Calculated properties

one additional Ar atom incorporated in an amorphous Ru50Ta50 matrix (mean over cells, most stable site half filled in equilibrium with ideal Ar gas) was studied in PBEsol on rescaled r2SCAN geometries (remark: not checked against measurements; a site's energy may be too low, if the glass itself settled; a most stable site has a host atom moved to another place, and a lower one may have been missed; a learned potential made the glass), where its log₁₀(P_gas/1 bar) at T = 25 °C equals 108.7, its log₁₀(P_gas/1 bar) at T = 100 °C equals 88.2 and its log₁₀(P_gas/1 bar) at T = 400 °C equals 51.8.
Within RPBE on rescaled r2SCAN geometries, one additional O atom incorporated in an amorphous Ta50C25N25 matrix (over-cell mean, most stable site occupation 0.5 in equilibrium with triplet O2 treated as an ideal gas) (remark: not checked against measurements; a most stable site has a host atom moved to another place, and a lower one may have been missed; a learned potential made the glass) is found to have a log₁₀(P_gas/1 bar) at T = 25 °C of -103.6, a log₁₀(P_gas/1 bar) at T = 100 °C of -80.8 and a log₁₀(P_gas/1 bar) at T = 400 °C of -40.6.
one additional S atom incorporated in an amorphous Ta4N5 matrix (over-cell mean, most stable site occupation 0.5 in equilibrium with triplet S2 treated as an ideal gas) was studied in DFT-r2SCAN (remark: not checked against measurements; a most stable site has a host atom moved to another place, and a lower one may have been missed; a site's energy may be too low, if the glass itself settled; a learned potential made the glass), where its log₁₀(P_gas/1 bar) at T = 25 °C equals -55.3, its log₁₀(P_gas/1 bar) at T = 100 °C equals -42.1 and its log₁₀(P_gas/1 bar) at T = 400 °C equals -19.0.
Within DFT-r2SCAN, one additional Cl atom incorporated in an amorphous Ru72B28 matrix (averaged over structural models, half occupation of the deepest site at equilibrium with ideal-gas Cl2) (remark: not checked against measurements; a most stable site has a host atom moved to another place, and a lower one may have been missed; a site's energy may be too low, if the glass itself settled; a cell of the glass isn't fully settled; a learned potential made the glass) is found to have a log₁₀(P_gas/1 bar) at T = 25 °C of 74.4, a log₁₀(P_gas/1 bar) at T = 100 °C of 61.4 and a log₁₀(P_gas/1 bar) at T = 400 °C of 38.2.
Within RPBE on rescaled r2SCAN geometries, one additional O atom incorporated in an amorphous Ta4N5 matrix (over-cell mean, most stable site occupation 0.5 in equilibrium with triplet O2 treated as an ideal gas) (remark: not checked against measurements; a most stable site has a host atom moved to another place, and a lower one may have been missed; a learned potential made the glass) is found to have a log₁₀(P_gas/1 bar) at T = 25 °C of -120.5, a log₁₀(P_gas/1 bar) at T = 100 °C of -94.4 and a log₁₀(P_gas/1 bar) at T = 400 °C of -48.2.
Within RPBE on rescaled r2SCAN geometries, one additional N atom incorporated in an amorphous Ti35Al15N50 matrix (averaged over structural models, half occupation of the deepest site at equilibrium with ideal-gas N2) (remark: not checked against measurements; a learned potential made the glass) is found to have a log₁₀(P_gas/1 bar) at T = 25 °C of -42.1, a log₁₀(P_gas/1 bar) at T = 100 °C of -31.8 and a log₁₀(P_gas/1 bar) at T = 400 °C of -13.7.